Sc2HfAu2 (P-3m1) was studied in PET-MAD-S 1.6 (machine-learned potential), where its lowest optical phonon at the zone centre (negative if imaginary) equals 69.07 cm⁻¹.

ZrS2 (R-3m) (+1% biaxial strain in the (0001) plane) was studied in HSE06+D3(BJ), where its computed smallest direct gap equals 2.329 eV.

Within DFT-PBEsol, CaAuSb (P6_3mc) is found to have a density of states within about 0.2 eV of the Fermi level of 0.062 states/eV per atom.

Within DFT (LDA), ZnAl2SeTe3 (P1) is found to have a computed band gap of 1.44 eV.